Compound; Symmetry; Case; lab value; Method; Remark; Result
hcp Co; -; substitutional rhenium atom, 1/36 substitution; -; r2SCAN; -; "density of electronic states g(E) within roughly 0.4 eV on either side of the Fermi level 0.852 states/eV per atom; spin polarization near the Fermi level -56.69 %; net magnetic moment of the simulation cell (spin only) 57.62 Bohr magnetons; largest single-site spin moment (m_max) 1.822 Bohr magnetons"
monoclinic Ti₃ZrO₈; Pm, no. 6; -; -; r2SCAN; -; "E_onset (α = 10 μm⁻¹) 3.468 eV; reflectivity R(λ = 589 nm) 18.27 %; 589 nm refractive index 2.493; Im(ñ) at 589 nm 0.000; 193 nm refractive index 2.284"
monoclinic Ca₆O₅F (010); C2/m, no. 12; film 15.2 angstroms in thickness; -; r2SCAN; -; "mean nearest-neighbour distance 2.296 angstrom; vertical distance between the film's topmost and bottommost nuclei 14.31 angstrom; closest atom–atom distance 2.170 angstrom"
monoclinic CrPS₄; C2/m, no. 12; phosphorus-site germanium, 1/6 substitution; -; r2SCAN+rVV10; -; "lattice constant a 10.96 angstrom; lattice parameter b 7.234 angstrom; unit-cell edge length c 6.171 angstrom; average nearest-neighbor distance at the 4-coordinate dopant site 2.207 angstrom; relative change in mean atomic volume 0.604 %"
β-CuI; P3̄m1, no. 164; isolated sheet, 2 layers thick; bulk CuI (sphalerite, F-43m): band gap = 2.95 eV (298 K, direct); HSE06+D3; -; "calculated E_g^dir 3.163 eV; hole conductivity effective mass (directional harmonic mean) 0.503 m₀"
Nb3WSe8; -; sheet; -; PBEsol; -; density of electronic states g(E) within roughly 0.4 eV on either side of the Fermi level 0.557 states/eV per atom
LiRhSe2; P-3m1; -; -; PBEsol; -; compression modulus 63 GPa
pyrite-type PbO2; Pa-3; Cr substituting for Pb, 1 in 8; -; r2SCAN; doubtful: the run may have ended in a false, metastable or unconverged electronic or spin state; "lattice constant a 5.288 angstrom; average nearest-neighbor distance at the 6-coordinate dopant site 1.966 angstrom; relative change in mean atomic volume -4.335 %"
rhombohedral YbCsCl₃; R3̄m, no. 166; cesium-site rubidium, 1/7 substitution; -; r2SCAN; -; substitution energy 0.29 eV
hexagonal Zn₃PtY₃Si₂ (101̄0); P6̄2m, no. 189; film 5.9 angstroms in thickness; -; r2SCAN+D3(BJ)-ATM; -; γ_surf 1.66 J m⁻²
rhombohedral Sc₂LuYO₆; R3, no. 146; neutral oxygen-site vacancy (site 2 of 2), 40-atom supercell; -; DD-RSH-CAM; -; "calculated largest E_g near the Fermi energy 4.158 eV; calculated occupied-unoccupied gap 3.219 eV"
monoclinic Au₄Ta; C2/m, no. 12; tantalum-site chromium, 1/6 substitution; -; AM05; -; "density of electronic states g(E) within roughly 0.4 eV on either side of the Fermi level 0.574 states/eV per atom; spin polarization near the Fermi level 6.56 %; net magnetic moment of the simulation cell (spin only) 4.436 Bohr magnetons; largest single-site spin moment (m_max) 3.886 Bohr magnetons"
tetragonal Y₄SiSe₃ (100); I4/mmm, no. 139; film 11.4 angstroms in thickness; -; SG4; -; density of electronic states g(E) within roughly 0.2 eV on either side of the Fermi level 0.321 states/eV per atom
orthorhombic TiRu₂Co₂Rh₃; Pmm2, no. 25; -; -; MS0; doubtful: it includes the strain energy of another functional's geometry; ΔH_f -0.14 eV/atom
tetragonal CrRb₂H₅; P4/mmm, no. 123; -; -; PBEsol; not the ground state; "calculated largest E_g near the Fermi energy 0.886 eV; calculated occupied-unoccupied gap 0.886 eV"
trigonal Ni₄Sr₂GeSi; P3̄m1, no. 164; neutral nickel-site vacancy (next to 3 Ni and 3 Si), 32-atom supercell; -; PBEsol; -; density of electronic states g(E) within roughly 0.4 eV on either side of the Fermi level 0.604 states/eV per atom
hexagonal Zn₃CuSc₃Si₂ (101̄0); P6̄2m, no. 189; film 11.1 angstroms in thickness; -; r2SCAN; -; γ_surf 1.73 J m⁻²
monoclinic Cd₈Se₅Te₃; Pm, no. 6; neutral cadmium-site vacancy (site 4 of 8), 32-atom supercell; -; PBEsol; -; "calculated largest E_g near the Fermi energy 0.451 eV; calculated occupied-unoccupied gap 0.000 eV"
rhombohedral InK₃Cl₆; R3̄, no. 148; neutral chlorine-site vacancy, pure-element reservoirs, 30-atom supercell; -; r2SCAN; -; formation energy E_f 3.20 eV
inverse Heusler CoFe₂Si; F4̄3m, no. 216; cobalt-site rhodium, 1/8 substitution; -; PBEsol+DMFT; -; "largest long-lived d-shell local moment in the paramagnetic state 2.451 Bohr magnetons; max. d-shell μ_inst 2.684 Bohr magnetons"
trigonal PtTiHfS₆; P3m1, no. 156; neutral sulfur on the platinum site, 36-atom supercell; -; HSE06+D3; -; "mean outward displacement of first-shell atoms from the defect site 0.051 angstrom; maximum change in position of a host atom 0.067 angstrom"
hexagonal SrHOCl (112̄0); P6₃mc, no. 186; film 6.2 angstroms in thickness; -; AM05; -; ionization potential (IP) 5.36 eV
Zr3O; R-3c; Co substituting for Zr, 1 in 24; -; r2SCAN; -; "density of electronic states g(E) within roughly 0.4 eV on either side of the Fermi level 0.592 states/eV per atom; spin polarization near the Fermi level 2.83 %; net magnetic moment of the simulation cell (spin only) 1.319 Bohr magnetons; largest single-site spin moment (m_max) 1.715 Bohr magnetons"
TiPt4; Imma; -; -; PET-OMat-S (machine-learned potential); -; volume per atom 15.8 Å^3/atom